According to rev-vdW-DF2, Ti(CH3CH(CH3)OH)(CH3CH(CH3)O)2(NH) adsorbed on N/Ti-terminated TiN(100) has a d_min(Ti–N), adsorbate Ti to surface N of 1.94 Å, a nearest-neighbor distance from adsorbate Ti to surface Ti of 2.75 Å, a d_min(O–Ti), adsorbate O to surface Ti of 2.17 Å, a d_min(N–Ti), adsorbate N to surface Ti of 2.09 Å, a maximum C-C bond length within the adsorbate of 1.53 Å and a longest Ti-O bond length in the adsorbate of 2.36 Å.